Calculated properties

Compound	Functional	Remark	Result
Cmcm NiB(111) on Ia-3 La2O3(110)	r2SCAN+rVV10	this method failed a lab check: work of separation	work of separation W_sep 1.70 J m⁻²
R-3m PdCoO2(0001) on P2/c ScTaO4(110)	r2SCAN+rVV10	this method failed a lab check: work of separation	work of separation W_sep 1.83 J m⁻²
SiC(110) (F4̄3m)/cubic SrTiO₃(110) stack	r2SCAN+rVV10 with HSE06 band edges	-	VBM of SiC relative to SrTiO₃ 2.31 eV; CBM of SiC relative to SrTiO₃ 1.20 eV
L-Mg₂NF(001)/hexagonal MoTe₂(0001)	r2SCAN+rVV10	-	work of separation W_sep 0.455 J m⁻²; closest atomic contact across the interface 3.04 Å; interface dipole (ID) -0.113 eV
columbite CaNb₂O₆(100) covered by cubic Ir(110)	r2SCAN+rVV10 with HSE06 band edges	this method failed a lab check: a barrier's change between two metals on one substrate	electron barrier height 1.44 eV; hole barrier height 3.85 eV
Pnma CaSc2O4(100) on C2/m Ga2O3(100)	r2SCAN+rVV10	-	work of separation W_sep 1.11 J m⁻²; closest atomic contact across the interface 1.97 Å; interface dipole (ID) -1.55 eV
cubic BeS(110)/rhombohedral ZnTiO₃(011̄5), lattice match 3	r2SCAN+rVV10	-	work of separation W_sep 0.918 J m⁻²; closest atomic contact across the interface 1.55 Å; interface dipole (ID) 0.909 eV
InSe(0001) (P6₃/mmc) covered by β-Ta₂N(0001)	r2SCAN+rVV10 with HSE06 band edges	this method failed a lab check: a barrier's change between two metals on one substrate	electron barrier height 0.585 eV; hole barrier height 0.537 eV